{"compound": "atomic F adsorbed on fluorinated wurtzite ZnO(10-10), with 11.9 F per nm²", "system": "coverage of 0.75 nm⁻²", "method": "rev-vdW-DF2//r2SCAN+rVV10", "remark": "not checked against measurements; the gap nearly closes, so it's sensitive to the cell and method; the surface is metastable, as it has a lower form; a bond of the surface opens", "adsorption energy (negative if bound) [eV]": -2.54, "adsorption energy (against half a free F2 molecule) [eV]": -1.37}
{"compound": "4H-SiC", "space_group": "P63mc", "system": "Ni on Si's site, 4H polytype, charge +1, spin 1/2, on the hexagonal site of Si, about Cs symmetry, nucleus: C with 3 Si at 1.89 to 1.91 Å and 1 Ni at 1.92 Å, 1.92 Å from the atom with the most spin, mean of 2 alike", "method": "DD-PBE0 on HSE06 geometries", "isotropic ¹³C hyperfine coupling a [MHz]": 5.01, "axial ¹³C hyperfine coupling b (A∥ = a + 2b) [MHz]": 6.46, "net spin on the atom (in its Voronoi cell) [electrons]": 0.029}
{"compound": "I substitutional at the Se site of freestanding single-layer InSe", "method": "dielectric-dependent range-separated hybrid r2SCAN", "most stable charge with Fermi level in mid gap [e]": 1, "highest stable charge [e]": 1, "lowest stable charge [e]": -1}
{"compound": "CHCCHCHC* dissociation into CCHCHC* and CH* on Ru(10-11)", "method": "rev-vdW-DF2", "C-C distance in the transition state (breaking bond) [Å]": 1.89, "magnitude of the transition state's imaginary frequency (rigid slab) [cm-1]": 393, "net Bader charge on the adsorbate in the transition state [e]": -1.33, "zero-point correction to the forward barrier [eV]": -0.06}